Computed values

C4H3BrN2 (space group P2_1/c) / r2SCAN+rVV10 / C–H nearest-neighbor distance 1.09 Å / C–N nearest-neighbor distance 1.33 Å / distance between nearest carbon atoms 1.39 Å / C–Br nearest-neighbor distance 1.89 Å